Calculated properties

linear response in r²SCAN run on C15 LaRh2 finished: r2SCAN electron-phonon coupling strength = 0.31
linear response in r²SCAN run on CaTaN2 [R-3m] finished: r2SCAN electron-phonon coupling strength = 1.24